First-principles data

When ZnSiO3(110) (C2/c) deposited on ZrO2(111) (Fm-3m) is calculated with r2SCAN+rVV10, the work of separation W_sep is 1.31 J m-2, the shortest interatomic distance across the interface is 1.90 Å and the interface dipole potential is 0.39 eV.
When AlP0.875Sb0.125/Al0.125Ga0.875As on a (001) GaAs substrate is calculated with HSE06 with spin–orbit coupling, the CBM of Al0.125Ga0.875As relative to AlP0.875Sb0.125 is 0.306 eV, the VBM of AlP0.875Sb0.125 relative to Al0.125Ga0.875As is -0.471 eV, the calculated bandgap of AlP0.875Sb0.125 is 1.603 eV and the calculated bandgap of Al0.125Ga0.875As is 1.439 eV.
When an a-ZrO1.71N0.19/1L WSe2 gate stack is calculated with dielectric-dependent PBE0 (remark: a learned potential made the glass; this method failed its lab check), the calculated electronic band gap of the insulating layer is 4.737 eV.
We ran r2SCAN+rVV10 on P-3m1 PtTe2(0001) on C2/c Y2SiO5(10-1) (remark: this method failed a lab check: work of separation) and found that its work of separation W_sep is 0.36 J m-2.
We ran r2SCAN with hybrid band edges on an a-Ti0.7Ba0.3O1.46N0.16/GaN gate stack (remark: a learned potential made the glass) and found that its ΔE_v (barrier for holes) is 0.322 eV.
When a HfC(100) (Fm-3m) contact on CaHBr(001) (P4/nmm) is calculated with r2SCAN+rVV10 with HSE06 band edges (remark: this method failed a lab check: a barrier's change between two metals on one substrate), the Φ_Bn is 1.66 eV and the Φ_Bp is 3.49 eV.
When the Hf(10-10)/1L SnS2 contact is calculated with r2SCAN+rVV10 (remark: the sheet didn't stay whole), the work of separation without relaxation is 8.861 J m-2, the vertical distance between the monolayer and the surface is 1.158 Å, the contact work function is 3.923 eV and the change in E_vac after adding the 2D layer is 2.086 eV.
We ran r2SCAN+rVV10 with HSE06 band edges on Fm-3m Ni(111) on P63mc CdSe(10-10) (remark: this method failed a lab check: a barrier's change between two metals on one substrate) and found that its Φ_Bn is 0.03 eV and its Φ_Bp is 1.43 eV.
We ran r2SCAN with HSE06 band edges on a Sn/Ga2AsSb(001) stack (remark: this method failed a lab check: a barrier's change between two contacts on one III–V crystal; this method failed a lab check: a barrier's change between two nitrides or other such compounds on Si or Ge) and found that its Φ_Bn is 0.12 eV and its Φ_Bp is 0.29 eV.
When the a-SiO2/AuSc interface is calculated with r2SCAN with HSE06 band edges (remark: a learned potential made the glass; doubtful), the Φ_Bp is 5.771 eV.
When ScPdSb(110) (F-43m) deposited on RbAgO(101) (I4/mmm) is calculated with r2SCAN+rVV10, the work of separation W_sep is 1.23 J m-2, the shortest interatomic distance across the interface is 1.92 Å and the interface dipole potential is 2.84 eV.
We ran r2SCAN+rVV10 with HSE06 band edges on a CaH2(001) (Pnma)/As2Te3(001) (C2/m) junction and found that its VBM of CaH2 relative to As2Te3 is -1.22 eV and its CBM of CaH2 relative to As2Te3 is 2.24 eV.
When a V2AlC/AlSb(001) stack is calculated with r2SCAN with HSE06 band edges (remark: this method failed its lab check), the Φ_Bn is 0.77 eV and the Φ_Bp is 0.80 eV.
We ran r²SCAN on Ir in place of Ni at the interface of NiSi(001) on Si(001) (1.12×10¹⁴ per cm²) (remark: an idealized interface; this method failed its lab check) and found that its electron SBH is 0.68 eV and its p-type Schottky barrier height is 0.10 eV.
We ran a dielectric-dependent hybrid with spin–orbit coupling on Ba0.5Sr0.5HfO3/KTaO3 on a (001) SrHf0.5Sn0.5O3 substrate (remark: this method failed a lab check: barrier for electrons) and found that its CBM of KTaO3 relative to Ba0.5Sr0.5HfO3 is -2.035 eV.
We ran r²SCAN on a MoIr/Ge(110) stack and found that its specific interfacial energy is 0.76 J m-2.